Task: estimate the PBEsol on HSE06 geometries result for the complex formed by a W-on-Hf substitution and a Sn-on-Hf substitution in monoclinic hafnium oxide (charge -2, spin 1, about C1 symmetry, nucleus: W with 7 O at 1.97 to 2.21 Å, part of the defect and with the most spin).
Answer: local spin population from Voronoi analysis 1.334 electrons